Simulation summary

With r2SCAN on r2SCAN+rVV10 geometries, we obtain for one N2 molecule in Nb2O5 in non-crystalline form (at one cell's bottleneck, in a ring of 7 Nb and 7 O atoms, centred 1.93 Å from the nearest atom of the undisturbed glass, closest contact N to O 2.31 Å) (remark: not checked against measurements; a learned potential made the glass; bonds of the glass change) a gas permeation barrier, taken as the maximum insertion energy along the easiest path through the glass with respect to the free gas of 2.28 eV and an activation energy for diffusion, from the most stable site to the top of the easiest path through the glass of 2.23 eV. With rev-vdW-DF2 on r2SCAN+rVV10 geometries, we obtain for one N2 molecule in hydrogenated amorphous silicon nitride (a-SiN:H, 20 at.% H, Si44N62H26 supercell) (at one cell's bottleneck, in a ring of 10 Si and 10 N atoms, centred 1.68 Å from the nearest atom of the undisturbed glass, closest contact N to H 2.06 Å) (remark: not checked against measurements; the glass is a bond-switching model; for the intact gas, which may also react with the glass) a gas permeation barrier, taken as the maximum insertion energy along the easiest path through the glass with respect to the free gas of 1.36 eV and an activation energy for diffusion, from the most stable site to the top of the easiest path through the glass of 1.74 eV. Calculations on one N2 molecule in amorphous Zr2Al2O7 (at one cell's bottleneck, in a ring of 3 Al, 2 Zr and 5 O atoms, centred 1.27 Å from the nearest atom of the undisturbed glass, closest contact N to O 2.07 Å) with rev-vdW-DF2 on r2SCAN+rVV10 geometries (remark: not checked against measurements; a learned potential made the glass; bonds of the glass change; for the intact gas, which may also react with the glass; the gas is partly an ion, which semilocal DFT favours; one of the path's saddles is unconfirmed, so the barrier may be too low; a lower path may be missing) yield a gas permeation barrier, taken as the maximum insertion energy along the easiest path through the glass with respect to the free gas of 5.00 eV and an activation energy for diffusion, from the most stable site to the top of the easiest path through the glass of 2.35 eV. Calculations on one N2 molecule in amorphous Al3O3N (at one cell's bottleneck, in a ring of 6 Al, 1 N and 5 O atoms, centred 0.91 Å from the nearest atom of the undisturbed glass, closest contact N to Al 2.17 Å) with r2SCAN+rVV10 (remark: not checked against measurements; a learned potential made the glass; bonds of the glass change; for the intact gas, which may also react with the glass) yield a gas permeation barrier, taken as the maximum insertion energy along the easiest path through the glass with respect to the free gas of 4.91 eV, an activation energy for diffusion, from the most stable site to the top of the easiest path through the glass of 3.15 eV and a zero-point vibrational energy correction to the permeation barrier height of 0.08 eV. With r2SCAN+rVV10, we obtain for one N2 molecule in TiO2 in non-crystalline form (remark: not checked against measurements; a learned potential made the glass; in some cells the gas only turns or shifts at the saddle, or the barrier is only a lower bound for its path, or a lower path may be missing, or one of the path's saddles is unconfirmed, so the barrier may be too low) a 5-cell median of the bottleneck energy on the easiest permeation path through the glass, relative to the permeant in vacuum of 3.95 eV, a gas permeation activation barrier with zero-point vibrational energy (free gas to the highest point on the easiest path through the amorphous matrix, median for 5 cells) of 4.05 eV, a median diffusion barrier over 5 cells (highest point on the lowest-barrier path through the glass, relative to the lowest-energy site) of 2.84 eV and a diffusion activation barrier ED with zero-point vibrational energy (deepest well to the highest point on the easiest path through the amorphous matrix, median for 5 cells) of 2.84 eV. Calculations on one Kr atom in SnO2 in non-crystalline form (at one cell's bottleneck, in a ring of 5 Sn and 5 O atoms, centred 1.56 Å from the nearest atom of the undisturbed glass, closest contact Kr to O 2.45 Å) with r2SCAN on r2SCAN+rVV10 geometries (remark: not checked against measurements; a learned potential made the glass; bonds of the glass change; a lower path may be missing) yield a gas permeation barrier, taken as the maximum insertion energy along the easiest path through the glass with respect to the free gas of 6.38 eV and an activation energy for diffusion, from the most stable site to the top of the easiest path through the glass of 3.57 eV. Calculations on one Ne atom in La2Si2O7 in non-crystalline form (at one cell's bottleneck, in a ring of 3 La, 1 Si and 4 O atoms, centred 1.3 Å from the nearest atom of the undisturbed glass, closest contact Ne to O 2.42 Å) with rev-vdW-DF2 on r2SCAN+rVV10 geometries (remark: not checked against measurements; a learned potential made the glass; bonds of the glass change) yield a gas permeation barrier, taken as the maximum insertion energy along the easiest path through the glass with respect to the free gas of 1.56 eV. Calculations on one H2 molecule in Ta3N5 in non-crystalline form with r2SCAN+rVV10 (remark: not checked against measurements; a learned potential made the glass; for the intact gas, which may also react with the glass; may be too low, as a cell with no path isn't counted) yield a 2-cell median of the bottleneck energy on the easiest permeation path through the glass, relative to the permeant in vacuum of 1.76 eV, a gas permeation activation barrier with zero-point vibrational energy (free gas to the highest point on the easiest path through the amorphous matrix, median for 2 cells) of 1.94 eV, a median diffusion barrier over 2 cells (highest point on the lowest-barrier path through the glass, relative to the lowest-energy site) of 1.76 eV and a diffusion activation barrier ED with zero-point vibrational energy (deepest well to the highest point on the easiest path through the amorphous matrix, median for 2 cells) of 1.83 eV. With rev-vdW-DF2 on r2SCAN+rVV10 geometries, we obtain for one Kr atom in HfAl2O5 in non-crystalline form (at one cell's bottleneck, in a ring of 1 Al, 4 Hf and 5 O atoms, centred 1.61 Å from the nearest atom of the undisturbed glass, closest contact Kr to Al 2.43 Å) (remark: not checked against measurements; a learned potential made the glass; bonds of the glass change; a lower path may be missing) a gas permeation barrier, taken as the maximum insertion energy along the easiest path through the glass with respect to the free gas of 7.36 eV and an activation energy for diffusion, from the most stable site to the top of the easiest path through the glass of 5.42 eV. With r2SCAN on r2SCAN+rVV10 geometries, we obtain for one triplet O2 molecule in ZrSiO4 in non-crystalline form (at one cell's bottleneck, in a ring of 3 Zr, 2 Si and 5 O atoms, centred 1.95 Å from the nearest atom of the undisturbed glass, closest contact O to O 2.35 Å) (remark: not checked against measurements; a learned potential made the glass; bonds of the glass change; the search can miss sites where the gas takes an electron or reacts) a gas permeation barrier, taken as the maximum insertion energy along the easiest path through the glass with respect to the free gas of 1.91 eV and an activation energy for diffusion, from the most stable site to the top of the easiest path through the glass of 1.59 eV. Calculations on one H2O molecule in As2Se3 in non-crystalline form (at the migration bottleneck of one glass model, centred 1.99 Å from the nearest atom before gas insertion, tightest contact 2.32 Å from guest H to host Se) with PBE0-D3(BJ) on r2SCAN+rVV10 geometries (remark: not checked against measurements; a learned potential made the glass; one of the path's saddles is unconfirmed, so the barrier may be too low; a lower path may be missing) yield a gas permeation barrier, taken as the maximum insertion energy along the easiest path through the glass with respect to the free gas of 0.29 eV and an activation energy for diffusion, from the most stable site to the top of the easiest path through the glass of 0.84 eV. Calculations on one HF molecule in hybrid organosilica glass (SiCOH) with CH2 substituted for one in four bridging oxygens (simulation cell Si32C16O48H32) (at one cell's bottleneck, in a ring of 8 Si, 2 C and 6 O atoms, centred 2.17 Å from the nearest atom of the undisturbed glass, closest contact H to O 1.57 Å) with r2SCAN+rVV10 (remark: not checked against measurements; the glass is a bond-switching model) yield a gas permeation barrier, taken as the maximum insertion energy along the easiest path through the glass with respect to the free gas of -0.04 eV, an activation energy for diffusion, from the most stable site to the top of the easiest path through the glass of 0.55 eV and a zero-point vibrational energy correction to the permeation barrier height of 0.09 eV.